Computed values

At the PET-OMat-S (machine-learned potential) level, Zr3AlC in Pm-3m, cubic shows a longitudinal speed of sound in a polycrystal of 6.434 km/s, a transverse speed of sound in a polycrystal of 3.668 km/s and an elastic Debye temperature of 458.9 K.
According to HSE12s, ordered CuGaTe1.5S0.5 in C2, monoclinic has a longitudinal speed of sound in a polycrystal of 4.098 km/s, a transverse speed of sound in a polycrystal of 2.266 km/s and an elastic Debye temperature of 255.8 K.